Calculated properties

formula & symmetry & system & theory & remark & result \\
\hline
trigonal Fe$_{2}$Si & P$\bar{3}$m1 & applied [0001]–[11$\bar{2}$0] shear of +1.5% & r2SCAN meta-GGA & doubtful & electronic DOS in a window of about ±0.2 eV centered on the Fermi energy 0.349 states/eV per atom; spin polarization P close to the Fermi level 61.08 %; highest spin magnetic moment among all atomic sites 2.801 Bohr magnetons; strain energy 1.044 meV/atom; σ$_{shear}$ 2.090 GPa \\
beta-Pt$_{2}$Si & - & - & r2SCAN+rVV10 & - & electronic DOS in a window of about ±0.2 eV centered on the Fermi energy 0.181 states/eV per atom \\
orthorhombic Pd$_{2}$NiTi$_{3}$Ge$_{3}$ & Amm2 & uniaxial strain ε = +1.5% along [100] & DFT (PBEsol) & - & electronic DOS in a window of about ±0.2 eV centered on the Fermi energy 0.582 states/eV per atom; strain energy 1.511 meV/atom; axial stress under uniaxial loading (tensile positive) 2.099 GPa \\
rhombohedral Lu$_{2}$AsBi & R$\bar{3}$m & - & WC & - & electronic DOS in a window of about ±0.2 eV centered on the Fermi energy 0.179 states/eV per atom; average electron speed at the Fermi level 6.935 10⁵ m/s \\
tetragonal In$_{2}$Au$_{3}$Ti & P4/mmm & - & DFT (PBEsol) & - & electronic DOS in a window of about ±0.2 eV centered on the Fermi energy 0.465 states/eV per atom; spin polarization P close to the Fermi level 15.11 %; G$_{VRH}$ 14.13 GPa; Hill-averaged Young's modulus 40.69 GPa; elastic stiffness constant C$_{11}$ 130.9 GPa; elastic stiffness constant C$_{12}$ 99.59 GPa \\
monoclinic SnSeTe & C2/m & with the lattice vectors of PtSeTe & DFT (PBEsol) & - & electronic DOS in a window of about ±0.2 eV centered on the Fermi energy 0.326 states/eV per atom \\
rhombohedral Ti$_{3}$Ta$_{2}$Ge & R$\bar{3}$m & - & HSE06 hybrid DFT & - & electronic DOS in a window of about ±0.2 eV centered on the Fermi energy 0.989 states/eV per atom \\
tetragonal CuAgPt & I4mm & - & AM05 & - & electronic DOS in a window of about ±0.2 eV centered on the Fermi energy 0.388 states/eV per atom; Drude ħω_p (rms average over x, y and z) 7.057 eV; bare in-plane plasma frequency ω$_{p}$,ab 7.436 eV; Drude plasma energy ħω_p along the c axis 6.230 eV; ⟨ρλ⟩ (orientational average) 8.486 10⁻¹⁶ Ω m²; ρλ figure of merit for basal-plane transport 7.443 10⁻¹⁶ Ω m² \\
rhombohedral PtPd$_{3}$Sc$_{2}$ & R$\bar{3}$m & with the lattice vectors of Sc$_{2}$Co$_{3}$Pt & DFT (PBEsol) & - & electronic DOS in a window of about ±0.2 eV centered on the Fermi energy 0.623 states/eV per atom \\
orthorhombic InTi$_{2}$Hf$_{3}$ & Cmmm & under 3 GPa pressure & DFT (PBEsol) & - & electronic DOS in a window of about ±0.2 eV centered on the Fermi energy 1.216 states/eV per atom \\
cubic Ti$_{2}$TaZr & Fm$\bar{3}$m & - & r2SCAN meta-GGA & - & electronic DOS in a window of about ±0.2 eV centered on the Fermi energy 1.992 states/eV per atom; average electron speed at the Fermi level 2.868 10⁵ m/s; Drude ħω_p (rms average over x, y and z) 5.998 eV; ⟨ρλ⟩ (orientational average) 5.293 10⁻¹⁶ Ω m² \\
cubic SnCdNaK & F$\bar{4}$3m & - & DFT-LDA & - & electronic DOS in a window of about ±0.2 eV centered on the Fermi energy 0.158 states/eV per atom; average electron speed at the Fermi level 5.440 10⁵ m/s \\
HfMoSe2Te2 & P-6m2, hexagonal & constrained to the TiMoSe2Te2 lattice & EV93 & - & electronic DOS in a window of about ±0.2 eV centered on the Fermi energy 0.534 states/eV per atom \\
Pd5In & P-6m2 & on the lattice of Ag5In & optB86b-vdW & - & electronic DOS in a window of about ±0.2 eV centered on the Fermi energy 1.840 states/eV per atom \\
trigonal B$_{3}$N$_{2}$Sb & P3m1 & - & BEEF-vdW & - & electronic DOS in a window of about ±0.2 eV centered on the Fermi energy 0.160 states/eV per atom \\
tetragonal AlPd$_{6}$Y & P4/mmm & - & HSE12s & - & electronic DOS in a window of about ±0.2 eV centered on the Fermi energy 0.373 states/eV per atom \\
tetragonal MnInP & P4/nmm & - & PBEsol+SOC & - & electronic DOS in a window of about ±0.2 eV centered on the Fermi energy 0.964 states/eV per atom \\
cubic V$_{3}$P & Pm$\bar{3}$n & - & r2SCAN meta-GGA & - & electronic DOS in a window of about ±0.2 eV centered on the Fermi energy 0.605 states/eV per atom \\
orthorhombic Zn$_{3}$La & Pmmn & with the lattice vectors of LaAl$_{3}$ & vdW-DF-C09 & - & electronic DOS in a window of about ±0.2 eV centered on the Fermi energy 0.834 states/eV per atom \\
In4Bi & P-3m1 & -1.6% uniaxial strain along [1-100] & DFT (PBEsol) & - & electronic DOS in a window of about ±0.2 eV centered on the Fermi energy 0.435 states/eV per atom; strain energy 0.562 meV/atom; axial stress under uniaxial loading (tensile positive) -0.420 GPa \\
rhombohedral Zn$_{2}$PdBa & R$\bar{3}$m & +1.2% isotropic strain within the (0001) plane & r2SCAN+SOC & - & electronic DOS in a window of about ±0.2 eV centered on the Fermi energy 0.550 states/eV per atom; average electron speed at the Fermi level 5.265 10⁵ m/s; strain energy 3.052 meV/atom; mean in-plane normal stress in the tension-positive convention 1.702 GPa \\
hexagonal SnZnSr & P6$_{3}$/mmc & - & r2SCAN+rVV10+SOC & - & electronic DOS in a window of about ±0.2 eV centered on the Fermi energy 0.236 states/eV per atom \\
hexagonal ZrYB$_{4}$ & P6/mmm & - & HSE06 hybrid DFT & - & electronic DOS in a window of about ±0.2 eV centered on the Fermi energy 0.192 states/eV per atom; G$_{VRH}$ 215.5 GPa; Hill-averaged Young's modulus 480.5 GPa; elastic stiffness constant C$_{11}$ 512.3 GPa; elastic stiffness constant C$_{12}$ 38.26 GPa; elastic stiffness constant C$_{13}$ 88.65 GPa \\
RhPdCuAl & F-43m & - & HSE06 hybrid DFT & - & electronic DOS in a window of about ±0.2 eV centered on the Fermi energy 0.163 states/eV per atom; average electron speed at the Fermi level 10.05 10⁵ m/s \\